vanadium monoboride (VB) (I41/amd), (1 1 0)-oriented surface, thickness t = 5.3 Å | PBEsol | electron work function: 4.67 eV